DFT results

[DFT-r2SCAN] Nb8 Ru1, (101) film, approximately 9 Å thick, {310} in cubic notation: density of states within about 0.2 eV of the Fermi level = 0.939 states/eV per atom
[DFT (LDA)] Fe1 Pt2 (001) (space group I4_1/amd, tetragonal), film thickness 23.0 Å: density of states within about 0.2 eV of the Fermi level = 0.905 states/eV per atom, spin polarisation near the Fermi level = -32.45 %, largest spin moment on one atom = 3.238 μB
[DFT-HSE06] Al1 Au1 (100) (space group Pnma, orthorhombic), film thickness 9.3 Å (remark: doubtful): density of states within about 0.2 eV of the Fermi level = 0.356 states/eV per atom
[DFT-HSE06] Fe4 Hf5 Zn1 (101) (space group P4/mmm, tetragonal), film thickness 12.2 Å: density of states within about 0.2 eV of the Fermi level = 0.439 states/eV per atom